α-cristobalite SiO$_{2}$(101) terminated by 4.9 non-geminal single silanol groups per nm², reaction O-HfCl3* + H2S → O-HfCl2(SH)* + HCl (co-reactant's ligand exchange; following O-H* + HfCl4 → O-HfCl3* + HCl; the grafted Hf is bonded to one O and one OH of the surface), surface cell area 1.63 nm²; r2SCAN+rVV10 (remark: the saddle covers only part of the step; the saddle may be that of another motion); zero-point correction to E$_{a}$ from the adsorbed state -0.05 eV; ZPE correction to the transition state energy, referenced to the separated reactants 0.04 eV
amorphous InZnO_x (In/Zn = 1/1), O atom (bonded to 2 In and 2 Zn at 1.94 to 2.18 Å) (the higher in coupling of 2 such), pristine structure from quench run 2; LAK on r2SCAN geometries (remark: such values missed their lab check; a learned potential made the glass); ¹⁷O quadrupole coupling C_Q (eQV_zz/h) 2.62 MHz
In$_{2}$O$_{3}$ (space group Ia-3) with 6.25% of the In atoms replaced by Al (1.9×10²¹ cm⁻³), neutral impurity under periodic boundary conditions, site surrounded by 6 O, site-symmetry group -3, cell held at the undoped r2SCAN lattice, without spin-orbit coupling; LAK on r2SCAN geometries (remark: not checked against measurements); calculated undoped band-gap energy E$_{g0}$ 1.915 eV
a-InGaZnO$_{4}$ with OH coverage of 6.9 nm⁻², Cl atom (bonded to Si, and to In of the surface) of intact adsorbed Si2Cl6, areal coverage of 0.86 per square nanometer; HSE06 ΔSCF on r2SCAN+rVV10 geometries (remark: not checked against measurements; one small patch, and a learned potential made the glass; the surface is metastable, as it has a lower form; at best metastable, as a reacted form is lower; a bond of the surface opens); chemical shift ΔE$_{b}$ of the chlorine 2p3/2 binding energy relative to chlorine bonded to silicon in Si$_{2}$Cl$_{6}$ vapour -1.75 eV